Simulation summary

Q: What does HSEsol give for Pb₄HfZrTi₂O₁₂ [I4mm, No. 107] (remark: doubtful: it includes the strain energy of another functional's geometry)?
A: The alloy formation enthalpy from the P4mm parent compounds Pb₂ZrTiO₆ and Pb₂HfTiO₆ is 0.080 meV per atom.